Sr2SnO4 in P21/c, -0.8% uniaxial strain along [010]
functional: DFT (r2SCAN)
strain-induced change in total energy: 0.491 meV atom⁻¹
uniaxial stress σ (positive in tension): -1.042 GPa

α-NiMoO4, +1.6% biaxial strain in the (001) plane
functional: HISS
electron effective mass: 3.57 mₑ

Mg2Cd2S3Se in C2
functional: hybrid DFT (HSE06)
computed electronic band gap: 2.8 eV

URhGa5 in P4/mmm, +1.6% uniaxial strain along [100]
functional: MS1
density of electronic states g(E) within roughly 0.2 eV on either side of the Fermi level: 0.583 states/eV per atom